First-principles data

Task: estimate the HSE06 result for Cd on Al's site in wurtzite AlN (space group P63mc) (charge +1, spin 1, about C1 symmetry, nucleus: Al with 4 N at 1.87 to 1.91 Å, 1.91 Å from the atom with the most spin).
Answer: e²qQ/h of ²⁷Al 5.33 MHz, asymmetry of the EFG tensor 0.21, Voronoi atomic spin population ρ -0.003 electrons, s-orbital spin population in the atom's PAW sphere -0.003 electrons, integrated p spin density inside the atomic PAW sphere -0.004 electrons and atomic d spin population ρ$_{d}$ (PAW sphere) 0.003 electrons

Task: estimate the r²SCAN on HSE06 geometries result for a complex of an interstitial copper atom and carbon at the oxygen position (Cu$_{\mathrm{i}}$–C$_{\mathrm{O}}$) in α-alumina (space group R$\bar{3}$c) (charge +1, spin 1, about C1 symmetry, nucleus: Al with 5 O at 1.83 to 2.03 Å and 1 C at 2.11 Å, 2.11 Å from the atom with the most spin).
Answer: e²qQ/h of ²⁷Al -4.21 MHz and Voronoi atomic spin population ρ 0.057 electrons